compound, symmetry, system, method, spectral width of the emission at room temperature [eV], Huang-Rhys factor of the defect
TlCdCl3, Pnma, Na replacing Cd, r2SCAN+rVV10, 0.55, 44.7